{"compound": "WMgP2", "space_group": "P-6m2", "method": "r2SCAN+rVV10", "net magnetic moment μ [Bohr magnetons per atom]": 0.0}